Calculated properties

Co5NiPt2 (P4/mmm, #123)
functional: r2SCAN
enthalpy of formation: -0.08 eV/atom

NaV3S6 (P-1), no spin
functional: r2SCAN
ρ: 3.11 g/cm^3
cohesive energy of the solid: 4.39 eV/atom
N(EF): 0.766 per eV per atom

Ag3Sb (Pm-3m)
functional: r2SCAN+rVV10
enthalpy of formation: 0.04 eV/atom
measured: Ag3Sb (phase not stated): formation enthalpy -23 kJ/mol (298 K)

Cu2FPSe4 (Fmm2, #42)
functional: r2SCAN+rVV10
net spin moment: 0.00 μB per atom

CrGe4 (P-3m1, #164)
functional: r2SCAN
max. atomic moment: 2.71 μB
saturation magnetisation μ_0M_s: 0.00 T
absolute value of the spin polarization at EF: 0.00 %

Ba2AlOsO6 (Fm-3m)
functional: r2SCAN
V/N: 12.4 Å^3/atom

AcGeNi2 (R-3m, #166)
functional: isotropic Eliashberg theory in r2SCAN
Tc obtained from the isotropic Eliashberg equations with the r²SCAN functional: 0.0 K

Ag3Bi2Cs3 (C2/m, #12)
functional: HSE06
calculated minimum direct energy gap: 1.58 eV
calculated band-gap energy (incl. SOC): 1.22 eV

AlSn3Sb3 (P3m1)
functional: r2SCAN+rVV10
V/N: 29.6 Å^3/atom

AsB4C4Fe2PSr3 (Aea2, #41), double counting: fixed, bands: pbesol, kelvin: 600
functional: PBEsol+DMFT at 600 K with a fixed double counting
relative DMFT spectral weight of the magnetic ions at the poorer gap edge (taken as 0 for no gap or a gap set by a wide band): 0.00 %

AlSb3Zn3 (P-4m2, #115)
functional: r2SCAN+rVV10
enthalpy of formation: -0.05 eV/atom

Ba2IrO6Sr(010) (C2/m, #12)
functional: r2SCAN
remark: perhaps lowered by a distortion
surface formation energy: 0.97 J m⁻²